Calculated properties

- a-Ta13.7Si7.9Zr6Al4.1O68.3: r2SCAN+rVV10 (remark: a learned potential made the glass) mass density 5.377 g/cm^3, Young modulus 82.581 GPa, mean cation coordination number 5.068, avg. bond length 1.903 Å, ΔE_f -3.118 eV atom⁻¹
- a-GeSbSe2: r2SCAN+rVV10 (remark: a learned potential made the glass) mass density 5.08 g/cm^3
- amorphous silver-tellurium-selenium (17 at.% Ag, 60 at.% Te and 23 at.% Se): r2SCAN+rVV10 (remark: a learned potential made the glass) mass density 6.180 g/cm^3, Young modulus 26.322 GPa, average CN 3.270, avg. bond length 2.795 Å, ΔE_f 0.064 eV atom⁻¹
- amorphous Al75Si25 oxynitride with 17% N: r2SCAN+rVV10 (remark: a learned potential made the glass) mass density 3.024 g/cm^3, Young modulus 156.334 GPa, mean cation coordination number 4.365, avg. bond length 1.788 Å, ΔE_f -2.778 eV atom⁻¹
- amorphous nickel-iridium-aluminum-phosphorus alloy (67 at.% Ni, 22 at.% Ir, 6 at.% Al and 5 at.% P): DFT (r2SCAN) (remark: a learned potential made the glass) mass density 11.928 g/cm^3, average CN 12.013, avg. bond length 2.529 Å, ΔE_f -0.018 eV atom⁻¹
- amorphous Ga10Te72Se18: r2SCAN+rVV10 (remark: a learned potential made the glass) mass density 5.488 g/cm^3, Young modulus 20.252 GPa, average CN 2.463, avg. bond length 2.705 Å, ΔE_f -0.042 eV atom⁻¹
- amorphous germanium-tellurium-selenium (37 at.% Ge, 6 at.% Te and 57 at.% Se): r2SCAN+rVV10 (remark: a learned potential made the glass) mass density 4.421 g/cm^3, Young modulus 19.664 GPa, average CN 2.713, avg. bond length 2.417 Å, ΔE_f -0.167 eV atom⁻¹
- amorphous Si72Zn28 oxide: r2SCAN+rVV10 (remark: a learned potential made the glass) mass density 2.830 g/cm^3, Young modulus 65.222 GPa, mean cation coordination number 3.991, avg. bond length 1.719 Å, ΔE_f -2.648 eV atom⁻¹
- a-Hf31.5Sc3.1O60.8N4.6: r2SCAN+rVV10 (remark: a learned potential made the glass) mass density 9.173 g/cm^3, Young modulus 155.170 GPa, mean cation coordination number 6.330, avg. bond length 2.112 Å, ΔE_f -3.574 eV atom⁻¹
- amorphous Ge35Sb20Te45: a learned potential mass density 5.636 g/cm^3, number density 31.663 atoms/nm³, mean coordination number (MCN) 3.178
- amorphous Zn80W20 oxide: r2SCAN+rVV10 (remark: a learned potential made the glass) mass density 5.97 g/cm^3
- amorphous cobalt-niobium-silicon alloy (73 at.% Co, 16 at.% Nb and 11 at.% Si): DFT (r2SCAN) (remark: a learned potential made the glass) mass density 8.44 g/cm^3